Relaxed structures from a DFT study of one Br atom on free-standing pristine monolayer 1H-MoS2

They can include metastable forms, forms that only their symmetry keeps from distorting, and reference structures, such as a clean host or a free molecule. Many lattices were held, and may come from another functional. Learned potentials proposed many of the starting structures, and made any amorphous part.

A sheet (1 Br, 27 Mo and 54 S atoms, net moment 1 μB), relaxed in r2SCAN+rVV10:
82
Lattice="14.2902 8.2505 0 -14.2902 8.2505 0 0 0 17" pbc="T T F"
S -1.587 0.915 5.669
S -3.177 3.668 5.669
S 0.002 3.668 5.669
S 3.177 3.665 5.673
S -7.939 6.416 5.674
S -4.764 6.417 5.673
S -1.587 6.415 5.674
S 1.589 6.417 5.673
S 4.765 6.415 5.673
S 7.94 6.414 5.673
S -12.699 9.164 5.669
S -9.524 9.165 5.673
S -6.35 9.165 5.674
S -3.175 9.165 5.674
S 0.001 9.165 5.673
S 3.176 9.166 5.673
S 6.35 9.165 5.673
S 9.523 9.166 5.67
S -7.937 11.916 5.673
S -4.764 11.913 5.674
S -1.587 11.914 5.673
S 1.589 11.914 5.673
S 4.763 11.916 5.673
S 7.938 11.916 5.673
S -3.177 14.662 5.669
S 0.003 14.662 5.669
S 3.176 14.666 5.673
Mo -3.183 1.837 7.228
Mo 0.009 1.836 7.228
Mo -4.763 4.584 7.232
Mo -1.587 4.58 7.232
Mo 1.589 4.584 7.232
Mo 4.765 4.582 7.232
Mo -9.527 7.332 7.233
Mo -6.351 7.333 7.233
Mo -3.176 7.332 7.233
Mo 0.001 7.332 7.233
Mo 3.177 7.332 7.233
Mo 6.352 7.331 7.233
Mo 9.529 7.332 7.232
Mo -11.112 10.081 7.232
Mo -7.938 10.082 7.233
Mo -4.763 10.081 7.233
Mo -1.586 10.082 7.233
Mo 1.587 10.081 7.232
Mo 4.763 10.083 7.232
Mo 7.936 10.082 7.231
Mo -6.35 12.832 7.233
Mo -3.177 12.831 7.232
Mo 0.002 12.83 7.231
Mo 3.176 12.832 7.233
Mo 6.35 12.832 7.233
Mo -1.587 15.572 7.229
Mo 1.587 15.583 7.231
S 12.704 9.164 8.744
S -3.177 3.669 8.793
S 0.003 3.668 8.792
S 3.177 3.665 8.791
S -7.939 6.415 8.793
S -4.764 6.416 8.792
S -1.587 6.414 8.792
S 1.589 6.416 8.793
S 4.764 6.415 8.792
S 7.941 6.415 8.792
S -12.698 9.166 8.792
S -9.525 9.165 8.792
S -6.351 9.165 8.793
S -3.175 9.165 8.793
S 0 9.165 8.793
S 3.176 9.166 8.792
S 6.35 9.165 8.792
S 9.523 9.166 8.792
S -7.938 11.916 8.793
S -4.764 11.914 8.792
S -1.587 11.915 8.791
S 1.589 11.914 8.792
S 4.763 11.916 8.793
S 7.938 11.916 8.792
S -3.176 14.662 8.793
S 0.002 14.662 8.792
S 3.175 14.666 8.792
Br 12.789 9.08 11.331

A sheet (1 Br, 27 Mo and 54 S atoms, net moment 1 μB), relaxed in r2SCAN+rVV10:
82
Lattice="14.2902 8.2505 0 -14.2902 8.2505 0 0 0 17" pbc="T T F"
S 1.613 0.931 6.046
S 0.046 3.643 6.047
S -6.321 3.682 5.982
S -3.135 3.696 5.983
S 3.214 3.665 6.018
S -11.092 6.426 6.015
S -7.909 6.425 5.994
S -4.728 6.428 5.991
S -1.544 6.412 6.008
S 1.626 6.409 6.01
S 4.802 6.414 6.004
S 7.978 6.412 5.996
S -9.492 9.172 6.008
S -6.313 9.173 5.996
S -3.134 9.168 5.999
S 0.037 9.163 6.003
S 3.207 9.163 5.997
S 6.368 9.161 5.983
S 9.543 9.162 6.003
S -7.901 11.92 6.003
S -4.718 11.923 6.006
S -1.545 11.917 6.013
S 1.622 11.918 6.006
S 4.793 11.92 5.995
S -3.099 14.667 6.03
S 0.017 14.677 6.046
S -1.537 0.916 6.118
Mo -3.188 1.879 7.524
Mo -7.905 4.589 7.549
Mo -4.734 4.597 7.547
Mo 7.939 10.095 7.542
Mo 0.077 1.84 7.644
Mo -1.546 4.59 7.579
Mo 1.637 4.588 7.585
Mo 4.807 4.585 7.569
Mo -12.665 7.336 7.595
Mo -9.489 7.336 7.564
Mo -6.317 7.339 7.553
Mo -3.138 7.336 7.558
Mo 0.039 7.335 7.567
Mo 3.215 7.334 7.562
Mo 6.391 7.338 7.557
Mo 9.571 7.306 7.56
Mo -11.063 10.085 7.585
Mo -7.896 10.086 7.562
Mo -4.724 10.083 7.558
Mo -1.548 10.079 7.565
Mo 1.625 10.081 7.561
Mo 4.794 10.082 7.553
Mo -6.316 12.836 7.563
Mo -3.133 12.825 7.579
Mo 0.044 12.822 7.58
Mo 3.212 12.833 7.563
Mo -1.547 15.552 7.638
S -6.324 3.672 9.105
S -3.16 3.679 9.111
S 3.231 3.675 9.141
S -11.064 6.409 9.133
S -7.899 6.417 9.115
S -4.733 6.422 9.114
S -1.553 6.428 9.127
S 1.633 6.43 9.13
S 4.809 6.424 9.121
S 7.977 6.418 9.121
S -9.468 9.164 9.13
S -6.31 9.166 9.118
S -3.141 9.164 9.12
S 0.04 9.166 9.125
S 3.214 9.167 9.12
S 6.38 9.174 9.115
S 9.54 9.177 9.091
S -7.896 11.917 9.126
S -4.732 11.907 9.124
S -1.547 11.899 9.135
S 1.638 11.904 9.128
S 4.803 11.916 9.114
S 0.052 3.708 9.154
S -12.611 9.161 9.166
S -3.167 14.631 9.152
S 0.063 14.626 9.157
Br -1.473 0.872 9.544
S 9.487 9.174 11.018

A sheet (1 Br, 27 Mo and 54 S atoms, net moment 1 μB), relaxed in r2SCAN+rVV10:
82
Lattice="14.2902 8.2505 0 -14.2902 8.2505 0 0 0 17" pbc="T T F"
Br 1.412 0.83 5.666
S -3.188 3.662 8.213
S -0.015 3.665 8.21
S 3.166 3.666 8.21
S 6.341 3.662 8.212
S -7.951 6.411 8.212
S -4.775 6.412 8.212
S -1.6 6.414 8.212
S 1.576 6.412 8.212
S 4.753 6.415 8.212
S 7.929 6.413 8.212
S 11.104 6.412 8.212
S -9.533 9.161 8.209
S -6.36 9.162 8.212
S -3.186 9.162 8.213
S -0.011 9.162 8.212
S 3.164 9.162 8.212
S 6.34 9.162 8.213
S 9.514 9.162 8.212
S 12.686 9.162 8.21
S -4.774 11.913 8.212
S -1.599 11.911 8.213
S 1.576 11.911 8.213
S 4.753 11.91 8.212
S 7.928 11.912 8.212
S -0.014 14.657 8.21
S 3.165 14.658 8.21
S 1.573 0.91 8.256
Mo -0.021 1.832 9.773
Mo 3.172 1.833 9.773
Mo -4.776 4.578 9.772
Mo -1.6 4.581 9.772
Mo 1.576 4.577 9.771
Mo 4.752 4.581 9.772
Mo 7.929 4.579 9.772
Mo -9.54 7.328 9.771
Mo -6.362 7.328 9.772
Mo -3.188 7.329 9.773
Mo -0.012 7.329 9.772
Mo 3.164 7.329 9.772
Mo 6.341 7.329 9.772
Mo 9.516 7.329 9.772
Mo 12.692 7.329 9.772
Mo -7.948 10.077 9.771
Mo -4.774 10.079 9.772
Mo -1.598 10.078 9.772
Mo 1.577 10.078 9.772
Mo 4.752 10.078 9.772
Mo 7.927 10.079 9.772
Mo 11.101 10.078 9.773
Mo -3.186 12.829 9.772
Mo -0.013 12.827 9.773
Mo 3.166 12.827 9.772
Mo 6.34 12.828 9.771
Mo 1.575 15.569 9.773
S 1.576 0.911 11.332
S -3.187 3.662 11.331
S -0.013 3.664 11.333
S 3.165 3.664 11.333
S 6.34 3.662 11.33
S -7.951 6.412 11.33
S -4.776 6.412 11.332
S -1.599 6.413 11.332
S 1.576 6.411 11.331
S 4.753 6.413 11.331
S 7.929 6.412 11.332
S 11.104 6.412 11.331
S -9.536 9.161 11.333
S -6.361 9.162 11.331
S -3.186 9.162 11.332
S -0.011 9.161 11.332
S 3.164 9.161 11.332
S 6.34 9.162 11.331
S 9.514 9.162 11.332
S 12.688 9.161 11.334
S -4.774 11.913 11.332
S -1.599 11.911 11.332
S 1.577 11.912 11.331
S 4.753 11.911 11.331
S 7.927 11.912 11.332
S -0.013 14.66 11.334
S 3.165 14.659 11.333
